clean NiAl(110) surface, Cl atom (bonded to In) of intact adsorbed InCl3, at a coverage of 1.08/nm² / r2SCAN on r2SCAN+rVV10 geometries (remark: a charge-transfer final state, so the main line may lie higher) / Bader charge on core-ionised Cl, counting the hole's positive charge 0.06 e / increase in the adsorbate's Bader electron population with the core hole (an overestimate of the charge transfer) 0.67
Al2O3 (amorphous, 7.2 surface OH per nm²), Cl atom (bonded to Al of the surface) of reacted SiHCl3 (split into Cl2H2OSi (with OH from the slab, with no bond to the surface) and Cl (on Al)), at a coverage of 0.90/nm² / r2SCAN on r2SCAN+rVV10 geometries (remark: one small patch, and a learned potential made the glass; the surface is metastable, as it has a lower form; other products may be lower) / initial-state Bader charge of Cl (no core hole) -0.83 e / Bader charge on core-ionised Cl, counting the hole's positive charge 0.01 e / increase in the adsorbate's Bader electron population with the core hole (an overestimate of the charge transfer) 0.13
low-cristobalite SiO2 (101) facet terminated by single silanols at 4.9/nm², Cl atom (in CH3AlCl; bonded to Al; accepting an H bond from O) of the adsorbed product of the step O-H* + AlMe2Cl → O-AlMeCl* + CH4, at a coverage of 0.61/nm² / r2SCAN on r2SCAN+rVV10 geometries (remark: the product may have lower forms) / initial-state Bader charge of Cl (no core hole) -0.81 e / Bader charge on core-ionised Cl, counting the hole's positive charge 0.03 e / increase in the adsorbate's Bader electron population with the core hole (an overestimate of the charge transfer) 0.11
clean NiSi(010) (Pnma setting, b the shortest axis), Cl atom (in AlCl2; bonded to Al, and to Ni of the surface) of reacted AlMeCl2 (split into AlCl2 (on Ni and Si) and CH3 (on Si)), at a coverage of 0.89/nm² / r2SCAN on r2SCAN+rVV10 geometries (remark: the thin slab distorts; the surface is metastable, as it has a lower form; other products may be lower) / initial-state Bader charge of Cl (no core hole) -0.74 e / Bader charge on core-ionised Cl, counting the hole's positive charge -0.09 e / increase in the adsorbate's Bader electron population with the core hole (an overestimate of the charge transfer) 0.52
Si(110) surface with each outermost Si atom capped by one H atom, Cl atom (in ClMoO2; bonded to Mo) of the adsorbed product of the step Si-H* + MoO2Cl2 → Si-MoO2Cl* + HCl, at a coverage of 0.80/nm² / r2SCAN on r2SCAN+rVV10 geometries (remark: the product may have lower forms; less sure, as electrons probably drifted into a level that the hole pulls down) / Bader charge on core-ionised Cl, counting the hole's positive charge 0.10 e / increase in the adsorbate's Bader electron population with the core hole (an overestimate of the charge transfer) 0.45
clean AlN(10-10) surface, Cl atom (in Cl3Si; bonded to Si, and to Al of the surface) of reacted SiCl4 (split into Cl3Si (on Al and N) and Cl (on Al)), at a coverage of 1.08/nm² / r2SCAN on r2SCAN+rVV10 geometries (remark: other products may be lower) / initial-state Bader charge of Cl (no core hole) -0.80 e / Bader charge on core-ionised Cl, counting the hole's positive charge -0.07 e / increase in the adsorbate's Bader electron population with the core hole (an overestimate of the charge transfer) 0.18